Calculated properties

InGaSc2O6 in Cm was studied in GGA-PBEsol, where its density equals 5.203 g/cm³, its mean distance to the nearest neighbour equals 1.997 Å, its lattice constant a equals 11.38 Å, its lattice constant b equals 3.151 Å, its lattice constant c equals 6.834 Å and its β of the conventional cell equals 105.3 °. Au6AsPS6 in R3, #146 was studied in GGA-PBEsol, where its density equals 8.559 g/cm³, its mean distance to the nearest neighbour equals 2.272 Å, its lattice constant a equals 10.53 Å, its lattice constant c equals 8.970 Å, its mean distance from As to its 3 nearest neighbours equals 2.338 Å and its mean distance from P to its 3 nearest neighbours equals 2.191 Å. SrLa2In in Fm-3m, #225 was studied in GGA-PBE, where its density equals 5.693 g/cm³, its mean distance to the nearest neighbour equals 3.570 Å, its lattice constant a equals 8.244 Å, its mean distance from Sr to its 8 nearest neighbours equals 3.570 Å and its mean distance from La to its 8 nearest neighbours equals 3.570 Å. GaInN2 in C2/m was studied in GGA-PBEsol, where its density equals 8.036 g/cm³, its mean distance to the nearest neighbour equals 2.187 Å and its mean distance from Ga to its 6 nearest neighbours equals 2.154 Å. CdBiO2Br in P21/m, #11 was studied in PBE+D3(BJ), where its density equals 7.117 g/cm³, its mean distance to the nearest neighbour equals 2.295 Å, its lattice constant a equals 6.395 Å, its lattice constant b equals 4.204 Å, its lattice constant c equals 7.650 Å and its β of the conventional cell equals 100.5 °. Within GGA-PBE, In2Al2SiO8 in C2/m, #12 is found to have a density of 4.978 g/cm³, a mean distance to the nearest neighbour of 1.884 Å, a lattice constant a of 12.67 Å, a lattice constant b of 3.003 Å, a lattice constant c of 9.711 Å and a β of the conventional cell of 127.5 °. MgCdZn2S4 in Cm was studied in GGA-PBEsol, where its density equals 3.852 g/cm³, its mean distance to the nearest neighbour equals 2.362 Å, its lattice constant a equals 14.42 Å, its lattice constant b equals 3.911 Å, its lattice constant c equals 6.816 Å and its β of the conventional cell equals 117.4 °. BaCaW2O8 in I-4, #82 was studied in GGA-PBEsol, where its density equals 6.355 g/cm³, its mean distance to the nearest neighbour equals 1.920 Å, its lattice constant a equals 5.440 Å, its lattice constant c equals 11.89 Å, its mean distance from Ca to its 8 nearest neighbours equals 2.532 Å and its mean distance from Ba to its 8 nearest neighbours equals 2.661 Å.